formula, system, method, remark, result
"hydroxylated monoclinic HfO2(-111), with 2.3 terminal OH and 2.3 bridging OH per nm²", "reaction O-H* + AlMe2(OiPr) → O-AlMe(OiPr)* + CH4 (first ligand exchange), in-plane supercell area of 1.31 nm²", transition-state theory on RPBE//r2SCAN+rVV10, r2SCAN+rVV10 missed its lab check on barriers, log10 of the rate constant (s⁻¹) for reaction from the adsorbed state at 100 °C 7.1; log10 of the rate constant (s⁻¹) for reaction from the adsorbed state at 200 °C 8.4; log10 of the rate constant (s⁻¹) for reaction from the adsorbed state at 300 °C 9.2; log10 of the rate constant (s⁻¹) for reaction from the adsorbed state at 400 °C 9.8
clean Mo(110), "reaction Mo(CO)6 → Mo(CO)5* + CO* at a full inhibitor layer of benzotriazole (bound by benzotriazole → C6H5N3*; 2.0 per nm²), at a gas pressure of 10 Pa, in a 1.54 nm² simulation cell", transition-state theory on optB88-vdW//r2SCAN+rVV10, "not checked against measurements; a higher saddle may lie on the way; from a constrained structure, not a true saddle; the inhibitors move aside, over an unknown barrier; the product can fall back, so it assumes a further step that takes 1 s; with estimated vibrations", "log10 of the net turnover frequency in s⁻¹ at 150 °C, neglecting competing reactions 4.2; log10 of the net turnover frequency in s⁻¹ at 250 °C, neglecting competing reactions 1.2; log10 of the net turnover frequency in s⁻¹ at 350 °C, neglecting competing reactions -1.4"
gas-phase DI channel e⁻ + WClBr → 2e⁻ + WBr⁺ + Cl, -, r2SCAN-D4//ωB97X-D3(BJ), not checked against measurements; a ground state's spin is unsure, 0 K thermochemical threshold energy 12.40 eV
the aqueous cleavage of the Si-N bond of Si(OSiH3)2(NH2)-NHSiH3 (a cluster model of silicon oxynitride) by OH⁻, "3 further explicit waters, etchant at 1 mol/L, associative path", PBE0-D3(BJ)/SMD//B3LYP-D4, this method missed its lab check, "ΔG(separated reactants → reactant complex) at 25 °C 31.1 kJ mol⁻¹; ΔG‡(TS1) vs. separated reactants (Si–O formation, 25 °C) 52.2 kJ mol⁻¹; relative Gibbs energy of intermediate 1 (adduct, 25 °C, separated reactants = 0) 17.7 kJ mol⁻¹; relative Gibbs energy of TS2 (hydrogen transfer, 25 °C, separated reactants as zero) 42.2 kJ mol⁻¹; free energy of intermediate 2 (an adduct) with respect to the isolated reactants at 25 °C 39.4 kJ mol⁻¹; free energy of the third transition state (Si-N bond breaking) with respect to the isolated reactants at 25 °C 44.8 kJ mol⁻¹"
gas-phase reaction ZrCl2(NMe2)2 → ZrCl(NMe2)2 + Cl, -, a collision-limit estimate on CCSD(T)//PBE0-D3(BJ), not checked against measurements, upper limit of log10 k∞ (k∞ in s⁻¹) at 200 °C -38.6; upper limit of log10 k∞ (k∞ in s⁻¹) at 300 °C -29.0; upper limit of log10 k∞ (k∞ in s⁻¹) at 400 °C -22.2
"wz-AlN:Ca,Ge with 8.33% Ca and 8.33% Ge as percentages of all cation sites", "0 GPa, Al40Ca4Ge4N48 quasirandom supercell, single configuration, one polar domain", HSE06, not checked against measurements, stiffness matrix element C11 351 GPa; stiffness matrix element C12 131 GPa; stiffness matrix element C13 110 GPa; stiffness matrix element C33 330 GPa; stiffness matrix element C44 103 GPa
a-SiC:H with 42 at.% H (modeled as Si40C44H60), "reaction Si-CH3 + NH3 → Si-NH2 + CH4 of one molecule with one Si-CH3 bond, at one typical 1.88 Å bond of the attacked SiC4 unit, leaving-group C attached to 3 H and 1 Si, its other bonds at 106°, 108° and 120° to this one", rev-vdW-DF2 on r2SCAN+rVV10 geometries, "barely checked against measurements; the glass is a bond-switching model; probably about 0.2 eV too low, to judge by coupled cluster on molecules", transition-state energy relative to the gas-phase molecule and pristine glass 2.48 eV; activation barrier ΔE‡ referenced to the molecule's most stable precursor state at the bond 2.40 eV
rocksalt-structured GaN with 12.5% of its cation sites taken by Mg and 12.5% by Zr, "no applied stress, one SQS realization with cell contents Ga36Mg6Zr6N48", r2SCAN+rVV10, this method missed its lab check, ΔE vs. wurtzite (B4) 498.9 meV per formula unit